Calculated properties

According to LAK on r2SCAN geometries, a Ga atom (bonded to 4 O at 1.81 to 1.90 Å) in non-crystalline In-Ga oxide of metal composition In:Ga = 1:2 (undefected host, quenched structure no. 3) (remark: such values missed their lab check; a learned potential made the glass) has a ⁷¹Ga quadrupolar coupling constant C_Q of 21.0 MHz.
At the r2SCAN level, a Ga atom (bonded to 5 O; to 4 O without the defect; 2.47 Å from the defect) at interstitial H (charge +1; as a hydroxyl; nearest metals Ga at 2.4 Å, Ga at 2.5 Å, Ga at 2.9 Å, Ga at 2.9 Å and In at 3.4 Å) in a-In–Ga–Zn–O with cation ratio In:Ga:Zn = 2:3:1 (remark: such values missed their lab check; a learned potential made the glass) shows a ⁷¹Ga quadrupolar coupling constant C_Q of 10.5 MHz and an asymmetry parameter of the nuclear quadrupole interaction of 0.14.
According to LAK on r2SCAN geometries, a Ga atom (bonded to 5 O at 1.85 to 1.98 Å) in a-In–Ga–Zn–O with cation ratio In:Ga:Zn = 1:4:1 (undefected host, quenched structure no. 3) (remark: such values missed their lab check; a learned potential made the glass) has a ⁷¹Ga quadrupolar coupling constant C_Q of 18.2 MHz.
At the HSE06 on r2SCAN geometries level, a Ga atom (bonded to 5 O; to 4 O without the defect; 2.42 Å from the defect) at interstitial H (charge -1; as a hydroxyl; nearest metals Ga at 2.4 Å, In at 2.5 Å, In at 2.6 Å, Ga at 3.1 Å and In at 3.2 Å) in non-crystalline In-Ga oxide of metal composition In:Ga = 1:1 (remark: such values missed their lab check; a learned potential made the glass; metals trap two of the electrons, and in HSE06 such forms are almost never as stable as charge +1; includes a lasting rearrangement of the glass) shows a ⁷¹Ga quadrupolar coupling constant C_Q of -14.4 MHz.
According to r2SCAN, a Ga atom (bonded to 4 O; 3.35 Å from the defect) at interstitial H (charge -1; as a hydroxyl; nearest metals Zn at 2.3 Å, Ga at 2.4 Å, Ga at 2.5 Å, Zn at 2.6 Å and Ga at 3.3 Å) in non-crystalline Ga-Zn oxide of metal composition Ga:Zn = 2:1 (remark: such values missed their lab check; a learned potential made the glass; it may ionize in a larger cell; metals trap two of the electrons) has a ⁷¹Ga quadrupolar coupling constant C_Q of -14.4 MHz and an asymmetry parameter of the nuclear quadrupole interaction of 0.34.
At the r2SCAN level, a Ga atom (neighbours O at 1.80, 1.83 and 1.89 Å; H at 1.65 Å; nearest metal Zn at 3.11 Å; 1.65 Å from the defect) at an O vacancy holding one H (charge -1; as H on metal; the missing O was bonded to 2 Ga and 2 Zn; nearest metals Ga at 1.7 Å, Zn at 2.1 Å, Ga at 2.3 Å, Zn at 2.4 Å and Zn at 2.8 Å) in non-crystalline Ga-Zn oxide of metal composition Ga:Zn = 1:1 (remark: such values missed their lab check; a learned potential made the glass; it may ionize in a larger cell; metals trap two of the electrons) shows a ⁷¹Ga quadrupolar coupling constant C_Q of 18.0 MHz and an asymmetry parameter of the nuclear quadrupole interaction of 0.66.
According to HSE06 on r2SCAN geometries, a Ga atom (bonded to 5 O; 3.33 Å from the defect) at an O vacancy holding one H (charge -1; as H on metal; the missing O was bonded to 4 Zn; nearest metals Zn at 1.7 Å, Zn at 2.0 Å, Zn at 2.3 Å, Zn at 2.7 Å and Zn at 3.3 Å) in non-crystalline Ga-Zn oxide of metal composition Ga:Zn = 1:2 (remark: such values missed their lab check; a learned potential made the glass; it may ionize in a larger cell; metals trap two of the electrons, and in HSE06 such forms are almost never as stable as charge +1; includes a lasting rearrangement of the glass; the sign means little, as η is near 1) has a ⁷¹Ga quadrupolar coupling constant C_Q of 25.1 MHz.
At the LAK on r2SCAN geometries level, a Ga atom (bonded to 4 O at 1.84 to 1.88 Å) in a-In–Ga–Zn–O with cation ratio In:Ga:Zn = 1:3:2 (undefected host, quenched structure no. 8) (remark: such values missed their lab check; a learned potential made the glass) shows a ⁷¹Ga quadrupolar coupling constant C_Q of 18.4 MHz.
At the HSE06 on r2SCAN geometries level, a Ga atom (bonded to 5 O; 2.96 Å from the defect) at an O vacancy (charge +2; the missing O was bonded to 3 Ga and 1 Zn; nearest metals Ga at 1.9 Å, Ga at 2.3 Å, Zn at 2.5 Å, Ga at 2.8 Å and Ga at 3.0 Å) in amorphous Ga-Zn oxide (Ga:Zn = 5:1) (remark: such values missed their lab check; a learned potential made the glass; includes a lasting rearrangement of the glass) shows a ⁷¹Ga quadrupolar coupling constant C_Q of -14.6 MHz.
According to r2SCAN, a Ga atom (bonded to 4 O; 2.97 Å from the defect) at an O vacancy holding one H (charge -1; as H on metal; the missing O was bonded to 2 In and 1 Ga; nearest metals Ga at 1.6 Å, In at 1.9 Å, In at 2.4 Å, In at 3.1 Å and Ga at 3.1 Å) in amorphous In-Ga oxide (In:Ga = 2:1) (remark: such values missed their lab check; a learned potential made the glass; metals trap two of the electrons, and in HSE06 such forms are almost never as stable as charge +1; the sign means little, as η is near 1) has a ⁷¹Ga quadrupolar coupling constant C_Q of 17.6 MHz and an asymmetry parameter of the nuclear quadrupole interaction of 0.99.
At the r2SCAN level, a Ga atom (bonded to 5 O; to 4 O without the defect; 2.38 Å from the defect) at an O vacancy (charge +2; the missing O was bonded to 1 Ga and 2 Zn; nearest metals Zn at 2.0 Å, Ga at 2.4 Å, Zn at 2.7 Å, Zn at 2.8 Å and Ga at 3.3 Å) in a-In–Ga–Zn–O with cation ratio In:Ga:Zn = 2:1:3 (remark: such values missed their lab check; a learned potential made the glass; includes a lasting rearrangement of the glass) shows a ⁷¹Ga quadrupolar coupling constant C_Q of -27.7 MHz and an asymmetry parameter of the nuclear quadrupole interaction of 0.56.
At the HSE06 on r2SCAN geometries level, a Ga atom (bonded to 4 O; 3.73 Å from the defect) at interstitial H (charge +1; as a hydroxyl; nearest metals Ga at 2.2 Å, Zn at 2.4 Å, Zn at 2.4 Å, Zn at 2.5 Å and In at 2.7 Å) in InGaZnO4 quenched into the amorphous state at 3 K ps⁻¹ (remark: such values missed their lab check; a learned potential made the glass) shows a ⁷¹Ga quadrupolar coupling constant C_Q of -11.3 MHz.
At the LAK on r2SCAN geometries level, a Ga atom (bonded to 4 O; 3.21 Å from the defect) at an O vacancy with one H 2.1 Å away (charge -1; as H on metal; the missing O was bonded to 3 Ga; the metals nearest to the vacant site are Ga at 1.4 Å, Ga at 1.6 Å, Ga at 2.2 Å, Ga at 3.2 Å and Ga at 3.6 Å) in amorphous Ga2O3 (remark: such values missed their lab check; a learned potential made the glass; metals trap two of the electrons) shows a ⁷¹Ga quadrupolar coupling constant C_Q of 11.4 MHz.
At the LAK on r2SCAN geometries level, a Ga atom (bonded to 4 O at 1.82 to 1.89 Å) in a-In–Ga–Zn–O with cation ratio In:Ga:Zn = 1:2:1 (undefected host, quenched structure no. 5) (remark: such values missed their lab check; a learned potential made the glass) shows a ⁷¹Ga quadrupolar coupling constant C_Q of 19.6 MHz.
According to HSE06 on r2SCAN geometries, a Ga atom (bonded to 4 O; 3.36 Å from the defect) at interstitial H (charge -1; as a hydroxyl; nearest metals Zn at 2.6 Å, Ga at 2.7 Å, In at 2.7 Å, In at 2.7 Å and Zn at 3.1 Å) in a-In–Ga–Zn–O with cation ratio In:Ga:Zn = 2:1:1 (remark: such values missed their lab check; a learned potential made the glass; it may ionize in a larger cell; metals trap two of the electrons, and in HSE06 such forms are almost never as stable as charge +1) has a ⁷¹Ga quadrupolar coupling constant C_Q of 16.6 MHz.
At the LAK on r2SCAN geometries level, a Ga atom (bonded to 4 O; 3.18 Å from the defect) at interstitial H (charge -1; as a hydroxyl; nearest metals Zn at 2.4 Å, In at 2.7 Å, In at 3.1 Å, Ga at 3.1 Å and Ga at 3.2 Å) in a-In–Ga–Zn–O with cation ratio In:Ga:Zn = 4:1:1 (remark: such values missed their lab check; a learned potential made the glass; it may ionize in a larger cell; metals trap two of the electrons, and in HSE06 such forms are almost never as stable as charge +1; includes a lasting rearrangement of the glass) shows a ⁷¹Ga quadrupolar coupling constant C_Q of 17.3 MHz.
At the HSE06 on r2SCAN geometries level, a Ga atom (bonded to 4 O; 3.97 Å from the defect) at an O vacancy (charge +2; the missing O was bonded to 1 In and 2 Ga; nearest metals Ga at 2.5 Å, In at 2.7 Å, In at 3.4 Å, Ga at 3.6 Å and Ga at 3.7 Å) in non-crystalline In-Ga oxide of metal composition In:Ga = 1:5 (remark: such values missed their lab check; a learned potential made the glass; includes a lasting rearrangement of the glass) shows a ⁷¹Ga quadrupolar coupling constant C_Q of 8.7 MHz.
At the LAK on r2SCAN geometries level, a Ga atom (bonded to 4 O at 1.85 to 1.90 Å) in a-In–Ga–Zn–O with cation ratio In:Ga:Zn = 1:1:4 (undefected host, quenched structure no. 5) (remark: such values missed their lab check; a learned potential made the glass; the sign means little, as η is near 1) shows a ⁷¹Ga quadrupolar coupling constant C_Q of -10.5 MHz.
According to HSE06 on r2SCAN geometries, a Ga atom (bonded to 5 O; 3.98 Å from the defect) at an O vacancy holding one H (charge +1; as H on metal; the missing O was bonded to 3 In and 1 Ga; nearest metals In at 2.1 Å, In at 2.1 Å, Ga at 2.4 Å, In at 2.6 Å and In at 3.6 Å) in non-crystalline In-Ga oxide of metal composition In:Ga = 3:1 (remark: such values missed their lab check; a learned potential made the glass; the sign means little, as η is near 1) has a ⁷¹Ga quadrupolar coupling constant C_Q of 14.0 MHz.
At the HSE06 on r2SCAN geometries level, a Ga atom (bonded to 4 O; 2.87 Å from the defect) at interstitial H (charge -1; as H on metal; nearest metals In at 1.9 Å, In at 2.0 Å, Zn at 2.7 Å, Ga at 2.9 Å and In at 3.4 Å) in amorphous In-Ga-Zn oxide (In:Ga:Zn = 3:1:1) (remark: such values missed their lab check; a learned potential made the glass; usually not the lowest form at this charge) shows a ⁷¹Ga quadrupolar coupling constant C_Q of -20.5 MHz.
At the LAK on r2SCAN geometries level, a Ga atom (bonded to 4 O at 1.84 to 1.86 Å) in a-In–Ga–Zn–O with cation ratio In:Ga:Zn = 3:2:1 (undefected host, quenched structure no. 4) (remark: such values missed their lab check; a learned potential made the glass) shows a ⁷¹Ga quadrupolar coupling constant C_Q of -10.6 MHz.